formula & space group & case & method & remark & result \\
\hline
ordered Sn₀.₅Ge₀.₅Sb₂Te₄ & P2/m, monoclinic & 2D form, 1L & DFT-LDA & doubtful: it includes the strain energy of another functional's geometry & formation energy from the elements -0.1 eV/atom \\
ordered AlAs₀.₅Sb₀.₅ & P3m1, trigonal & (11-20)-oriented surface, t_film = 8.4 Å & MACE-MPA-0+D3(BJ) (machine-learned potential) & - & surface energy γ 0.7 J m⁻² \\